{"formula": "amorphous InGaZnO4 of low density (5.53 g/cm³)", "case": "O atom (bonded to 1 Ga and 2 Zn; 1.70 Å from the defect) at an O vacancy holding two H (charge +2; as one H on metal and a hydroxyl; the missing O was bonded to 2 In and 1 Zn; nearest metals In at 2.1 Å, In at 2.1 Å, Zn at 2.6 Å, Zn at 3.6 Å and Zn at 3.6 Å)", "xc": "DFT-r2SCAN", "remark": "not checked against measurements; a learned potential made the glass; without the cell's charged background, about 0.2 eV higher per unit of positive charge; with the core hole its sign may differ", "initial-state oxygen 1s core-electron binding energy minus its mean value in the film without defects [eV]": 0.77, "initial-state O 1s core-level binding energy shift relative to the same atom in the defect-free structure [eV]": 0.79}